DFT results

1. CaGeS2O8 (R-3m): HSE06 crystal density 3.383 g/cm^3, mean nearest-neighbour (NN) spacing 1.612 angstrom, unit cell dimension a 5.520 angstrom, lattice parameter c 17.01 angstrom, mean Ca-site bond distance (CN = 14) 2.976 angstrom